{"formula": "O at an interstitial site in amorphous In-Zn oxide (In:Zn = 5:1 at. ratio)", "xc": "HISS", "remark": "a learned potential made the glass; not checked against measurements; it may sooner change its charge at most sites; a lower hop is often missed", "standard deviation over sites of the lowest single-hop barrier (charge -2, the spare oxide ion moves on) [eV]": 0.34, "standard deviation over sites of the lowest single-hop barrier (charge 0, the O-O bond passes to another pair of O) [eV]": 0.23}
{"formula": "beta-N4Si3", "case": "pair made of carbon incorporated on the silicon sublattice and titanium incorporated on the silicon sublattice, in the q = 0 charge state", "xc": "r2SCAN", "remark": "such values missed their lab check", "initial-state chemical shift of the Si 2p binding energy with respect to the defect-free host, averaged over 2 atoms located 3.2 Å from the center of the defect [eV]": 0.10, "defect-induced change in the 1s binding energy of one nitrogen atom 3.3 Å from the center of the defect (initial-state model, relative to the perfect crystal) [eV]": 0.54, "defect-induced change in the 2p binding energy of one silicon atom 3.4 Å from the center of the defect (initial-state model, relative to the perfect crystal) [eV]": -0.17, "initial-state chemical shift of the Si 2p binding energy with respect to the defect-free host, averaged over 2 atoms located 4.1 Å from the center of the defect [eV]": 0.05}
{"formula": "gaseous SiCl3(OMe)", "case": "name: trichloro(methoxy)silane", "xc": "binary-encounter-Bethe (BEB) theory on G0W0 levels//ωB97X-D3(BJ)", "remark": "not checked against measurements", "electron impact energy at maximum σ_ion [eV]": 74}
{"formula": "amorphous SiBCN (hydrogen content 8 at.%, cell composition Si28B24N54C8H10)", "case": "reaction Si-C + CH3OH → Si-OCH3 + H-C of one molecule with one Si-C bond, saddle-point configuration for scission of one 1.9 Å bond selected as typical, 2 N and 2 C on the attacked Si, 2 B and 2 Si on the outgoing C, whose other bonds start at 95°, 115° and 130° to it", "xc": "r2SCAN+rVV10", "remark": "the glass is a bond-switching model; other bonds change too; the attacked bond doesn't fully break", "QTAIM charge of the attacked Si center [e]": 2.93, "partial charge (Bader) on the leaving C [e]": -2.42, "net Bader charge on the reacting molecule's O [e]": -1.30, "AIM charge on the hydrogen atom being transferred [e]": 0.34}
{"formula": "amorphous In-Ga-Zn oxide (In:Ga:Zn = 5:1:3)", "case": "In atom (bonded to 6 O at 2.14 to 2.25 Å), defect-free, quenched sample 6", "xc": "HSE06 on r2SCAN geometries", "remark": "such values missed their lab check, which had only other elements; a learned potential made the glass", "C_Q (e²qQ/h) of ¹¹⁵In [MHz]": 176}
{"formula": "a free-standing (111) film of 6 cation layers cut from monoclinic (P21/c) ZrO2", "case": "bare, doped with 1 Sr for Zr and 1 O vacancy per 49 Å² cell, dopants in the second cation layer", "xc": "r2SCAN+rVV10", "remark": "not checked against measurements; includes a lasting rearrangement of the host", "mean CN_eff(Sr)": 6.7, "mean strontium bond length ⟨d⟩ [Å]": 2.521, "mean Bader charge qB of strontium [e]": 1.63, "shortest Sr–vacancy distance d(Sr–V_O) [Å]": 3.57, "average change in bond vectors far from the dopants [Å]": 0.05}
{"formula": "bare Mo(110)", "case": "band of the symmetric Mo-F stretch of F bonded to three Mo (one mode per cell) at the reacting site after the step WF6 → WF5* + F*, 1.1 nm² cell", "xc": "PBEsol", "remark": "the product may have lower forms", "average bond length for the stretching mode [Å]": 2.173}
{"formula": "non-crystalline In–Ga–Zn oxide with [In]:[Ga]:[Zn] = 1:4:1", "case": "O atom (of those within 4 Å) whose 1s level changes most at an O vacancy holding two H (charge 0)", "xc": "r2SCAN ΔSCF", "remark": "not checked against measurements; a learned potential made the glass; some sites include a lasting rearrangement of the glass", "average O 1s binding energy shift of 8 sites with respect to the O average in the defect-free film [eV]": 0.13, "ΔBE(O 1s) relative to the O mean in the defect-free film (min of 8 sites) [eV]": -0.73, "highest O 1s core-level shift among 8 sites, relative to the mean O 1s binding energy of the defect-free film [eV]": 0.89, "1-standard-deviation spread of the O 1s XPS chemical shift over 8 sites [eV]": 0.55}
{"formula": "AlN(10-10), with one OH on each top Al and one H on each top N", "case": "band of the Hf-Cl stretch of Cl bonded to Hf (2 modes per cell) at the reacting site after the step O-H* + HfCl4 → O-HfCl3* + HCl, 0.9 nm² cell", "xc": "rev-vdW-DF2", "remark": "not checked against measurements; the product may have lower forms; less sure, as it couples to atoms that were held", "infrared band strength per cell for out-of-plane polarisation [km/mol]": 28}
{"formula": "Be-doped AlSb (F-43m, 6.25% of Al sites substituted, 1.1×10²¹ cm⁻³)", "case": "periodically repeated neutral impurity, at the pure host's r2SCAN+rVV10 lattice constants, SOC not included", "xc": "TASK on r2SCAN geometries", "remark": "the same calculation in HSE06 missed its lab check", "m*h,opt [m_e]": 0.431, "plasma energy Ep without background dielectric screening [eV]": 1.85}
{"formula": "non-crystalline In–Ga–Zn oxide with [In]:[Ga]:[Zn] = 3:2:1", "case": "Zn atom (bonded to 3 O; to 4 O without the defect; 2.54 Å from the defect) at an O vacancy holding one H (charge +1; as H on metal; the missing O was bonded to 1 Ga and 3 Zn; nearest metals Ga at 1.8 Å, Zn at 2.1 Å, Zn at 2.4 Å, Zn at 2.5 Å and In at 3.2 Å)", "xc": "r2SCAN", "remark": "such values missed their lab check; a learned potential made the glass", "C_Q (e²qQ/h) of ⁶⁷Zn [MHz]": 57.8, "EFG asymmetry parameter η": 0.25}
{"formula": "hydroxylated In2O3 (bixbyite) (111), 3.4 bridging OH/nm^2", "case": "reaction O-H* + InMe2(dmp) → O-InMe2* + NMe2Pr (first ligand exchange; dmp = 3-dimethylaminopropyl), slab model with a 1.78 nm² lateral cell", "xc": "r2SCAN+rVV10", "In-O internuclear distance across the new bond in the optimized product structure [Å]": 2.14}
{"formula": "SiO2 on polar 4H-SiC surfaces", "case": "O atom (bonded to 2 Si at 1.60 to 1.76 Å with an angle of 116°; 2.9 Å from the defect's centre; 0.4 Å into the amorphous SiO2 from the interface at the C face (000-1) of 4H-SiC) at a Si vacancy (charge -1; spin moment 1 μB; 1.4 Å into the 4H-SiC from the interface at the C face (000-1) of 4H-SiC) in a stack", "xc": "r2SCAN ΔSCF on HSE06 geometries", "remark": "atoms' shifts narrowly missed their lab check; one small model of the interface; the mean of any spin-split line; atoms move off their sites", "defect-induced shift in the O 1s binding energy of the same atom [eV]": -1.88}
{"formula": "indium zinc oxide (amorphous, 1 In per 1 Zn)", "case": "Zn atom (bonded to 4 O; 3.63 Å from the defect) at an O vacancy holding one H (charge +1; as H on metal; the missing O was bonded to 1 In and 2 Zn; nearest metals Zn at 1.7 Å, Zn at 1.9 Å, In at 2.2 Å, Zn at 3.3 Å and Zn at 3.5 Å)", "xc": "HSE06 on r2SCAN geometries", "remark": "such values missed their lab check; a learned potential made the glass", "C_Q (e²qQ/h) of ⁶⁷Zn [MHz]": -15.4}
{"formula": "Al3Hf", "sg": "I4/mmm", "case": "free-standing 0.48 nm diameter [110] nanowire, D022 structure, 6 atoms per repeat, as Al4Hf2", "xc": "r2SCAN", "remark": "this method missed its lab check on elements' work functions; partly reconstructed from the ideal cut; magnetic here, unlike the bulk, perhaps spuriously", "work function Φ [eV]": 4.03}
{"formula": "Ti3SiC2", "sg": "P63/mmc", "case": "Sb on C's site", "xc": "r2SCAN", "Bader charge on Sb [e]": -0.89, "atomic magnetic moment of antimony [μB]": 0, "trace of the relaxation volume tensor [Å3]": 23.0, "closest Sb-Ti contact [Å]": 2.41, "closest Sb-C contact [Å]": 3.12}
{"formula": "polar orthorhombic (Pca21) ZrO2 with Ge on 3.12% of the cation sites and Sn on 3.12% of the cation sites", "case": "zero pressure, single Zr30GeSnO64 SQS realization, lowest switching path found with all atoms free to move independently, 32 f.u.", "xc": "HSE06 on r2SCAN+rVV10 geometries", "remark": "not checked against measurements", "polarization switching barrier [meV per formula unit]": 11.7}
{"formula": "Ge(OH)F2-OSiH3 + H2O (aqueous Ge–O cleavage, SiGe oxide cluster model)", "case": "microsolvated by 3 additional waters, in pure water, associative channel", "xc": "LC-ωPBE-D3(BJ)/SMD//B3LYP-D4", "remark": "this method missed its lab check; the change with temperature is unreliable", "lg(k/s⁻¹) per bond from Eyring theory in pure H2O at 80 °C": 8.8, "lg(k/s⁻¹) per bond from Eyring theory in pure H2O at 160 °C": 7.9}
{"formula": "monoclinic Ga2O3", "case": "pair made of calcium incorporated on the gallium sublattice and iron incorporated on the gallium sublattice, charge -1, spin 5/2, on the Ga site with 6 O at a mean 2.00 Å and the Ga site with 6 O at a mean 2.00 Å, about C1 symmetry, nucleus: Fe with 6 O at 1.88 to 2.13 Å, part of the defect and with the most spin", "xc": "r2SCAN on HSE06 geometries", "net spin within the atom's Voronoi cell [electrons]": 4.173}
{"formula": "O-site F dopant in amorphous InGaZnO (In/Ga/Zn = 2/3/1)", "case": "fourfold-coordinated O site, originally 1.86 Å from Ga, 2.05 Å from Zn, 2.10 and 2.30 Å from two In, Fermi level at the bottom of the conduction band, ½F2 and ½O2 as references", "xc": "HISS", "remark": "a learned potential made the glass; not checked against measurements; one site in one model", "E^f (q = +1) [eV]": -0.55}
{"formula": "gaseous SnH2I2", "case": "name: dihydridodiiodotin", "xc": "binary-encounter-Bethe (BEB) theory on Hartree-Fock orbitals with an ωB97M-V threshold", "remark": "this method missed its lab check", "peak electron-impact TICS [Å²]": 15.0}
{"formula": "cubic Al3As4In", "sg": "#215", "case": "lithium incorporated on the aluminum sublattice, alloy with an ordered atomic arrangement", "xc": "HSE06", "remark": "a further charge may be stable", "upper limit of the stable charge-state range [e]": 0.00, "lowest charge state that is stable [e]": -2}
{"formula": "AlI3 on hfac-precovered (2.2 nm⁻²) Al-terminated θ-CuAl2(001)", "case": "1.83 nm² cell, hfac: hexafluoroacetylacetonate", "xc": "rev-vdW-DF2", "remark": "this method missed its lab check on clean surfaces; the surface itself rearranges; the layer rearranges into a higher form than its reference, and a lower one may exist; an adsorbed state may be short-lived; the layer has a lower arrangement that the search missed; the search may have missed a lower arrangement of the layer; the clean surface's cell may differ in width; it binds differently on the clean surface", "change in adsorption energy relative to the clean surface (positive = weaker binding) [eV]": 1.31}
{"formula": "tetragonal HfO4Si", "sg": "#141", "case": "pair made of aluminum incorporated on the silicon sublattice and interstitial hydrogen, charge 0, atom: O with 1 H at 0.99 Å, 1 Al at 1.80 Å and 2 Hf at 2.20 to 2.40 Å, 1.0 Å from the defect", "xc": "HSE06 ΔSCF on r2SCAN geometries", "remark": "such values missed their lab check", "O 1s binding energy shift with respect to the pristine bulk [eV]": 1.75}